Calculated properties

| compound | symmetry | system | functional | remark | theoretical band-gap energy [eV] |
|---|---|---|---|---|---|
| Co3 Ge1 Si1 | Cmcm, no. 63 | -0.8% biaxial strain in the (001) plane | WC | - | 0.00 |
| As4 Ga2 Sr3 | C2/c, no. 15 | +0.8% biaxial strain in the (100) plane | DFT (PBEsol) | - | 0.66 |
| Ag6 O7 Si2 | P2/c, no. 13 | - | r2SCAN0 | doubtful: the cell may not be fully relaxed | 2.41 |
| Br1 I2 Pb1 Tl1 | Pmmm, no. 47 | at 1.5 GPa | WC | - | 0.61 |
| Ag2 Hf1 O6 W1 | R3, no. 146 | - | TPSS | - | 2.03 |
| Si5Se5S | Cm | - | HSE06 hybrid DFT | - | 0.00 |
| Al3 Au3 Sc1 Zr2 | Amm2, no. 38 | on the lattice of ScZr2Cu3Al3 | r2SCAN+SOC | - | 0.00 |
| Li7 Ni2 | P-31m, no. 162 | - | DFT-LDA | - | 0.00 |